First-principles data

OH-terminated amorphous HfO2 (6.7 OH nm⁻²), reaction O-[C3H9Si]* + Y(MeCp)3 → O-Y(MeCp)2* + [C3H9Si]MeCp (Y(MeCp)3 = tris(methylcyclopentadienyl)yttrium) at a full inhibitor layer of (dimethylamino)trimethylsilane (bound by SiMe3(NMe2) + H* → SiC3H9* + C2H7N; 2.5 per nm²), 1.19 nm² surface unit cell; ωB97M-V//r²SCAN+rVV10 (remark: not checked against measurements; from a constrained structure, not a true saddle; one patch of a glass that a learned potential made); transition-state energy (relative to the separated reactants) 2.79 eV; activation barrier (from the adsorbed state) 3.86 eV
bare Ru(0001), reaction NiCp2 → C10H9Ni* + H* (by C-H scission; NiCp2 = bis(cyclopentadienyl)nickel) at a full inhibitor layer of (dimethylamino)trimethylsilane (bound by SiMe3(NMe2) → SiC5H14N* + ½ H2; 1.9 per nm²), 1.57 nm² cell; optB88-vdW//r²SCAN+rVV10 (remark: not checked against measurements; the inhibitors move aside, over an unknown barrier; the top may be a constrained point on the way into the layer); transition-state energy (relative to the separated reactants) -0.09 eV; shift of the transition-state energy by the inhibitor (inhibited less uninhibited surface, each at its best site) 3.14 eV
W(110)-(2×1)-O (0.5 ML, threefold hollow sites), reaction MoO2Cl2 → MoO2Cl* + Cl* at a full inhibitor layer of aniline (bound by aniline → C6H6N* + ½ H2; 3.5 per nm²), less one molecule per cell,, 1.70 nm² surface unit cell; rev-vdW-DF2//r²SCAN+rVV10 (remark: not checked against measurements; an unconfirmed saddle); transition-state energy (relative to the separated reactants) -1.68 eV; activation barrier (from the adsorbed state) 0.46 eV; shift of the transition-state energy by the inhibitor (inhibited less uninhibited surface, each at its best site) 0.08 eV
bare TiN(100), reaction MoO2Cl2 → MoO2Cl* + Cl* at a full inhibitor layer of 1,2-ethanedithiol (bound by ethanedithiol → C2H5S2* + ½ H2; 3.4 per nm²), less one molecule per cell,, 1.78 nm² cell; optB88-vdW//r²SCAN+rVV10 (remark: not checked against measurements; an unconfirmed saddle; the reference layer relaxed to a lower form); transition-state energy (relative to the separated reactants) -2.13 eV; activation barrier (from the adsorbed state) 0.72 eV; shift of the transition-state energy by the inhibitor (inhibited less uninhibited surface, each at its best site) 1.35 eV
bare Cu(111) surface, reaction Ru(EtCp)(NC4H4) → C11H12NRu* + H* (by C-H scission; Ru(EtCp)(NC4H4) = (ethylcyclopentadienyl)(pyrrolyl)ruthenium) at a full inhibitor layer of aniline (bound by aniline → C6H6N* + ½ H2; 5.4 per nm²), less one molecule per cell,, 1.48 nm² surface unit cell; rev-vdW-DF2//r²SCAN+rVV10 (remark: not checked against measurements; the top may be a constrained point on the way into the layer); transition-state energy (relative to the separated reactants) 2.02 eV; activation barrier (from the adsorbed state) 2.55 eV; shift of the transition-state energy by the inhibitor (inhibited less uninhibited surface, each at its best site) 1.49 eV
OH-terminated amorphous SiO2 (4.1 OH nm⁻²), reaction O-H* + LaCp3 → O-La(C5H5)2* + CpH (LaCp3 = tris(cyclopentadienyl)lanthanum) at a full inhibitor layer of (dimethylamino)trimethylsilane (bound by SiMe3(NMe2) + H* → SiC3H9* + C2H7N; 2.8 per nm²), 1.45 nm² surface unit cell; optB88-vdW//r²SCAN+rVV10 (remark: not checked against measurements; a spectator ligand has slipped on or left its metal; one patch of a glass that a learned potential made; the slab has a lower form); transition-state energy (relative to the separated reactants) 1.78 eV; shift of the transition-state energy by the inhibitor (inhibited less uninhibited surface, each at its best site) 2.91 eV; reaction energy (from the separated reactants to the adsorbed products) 1.29 eV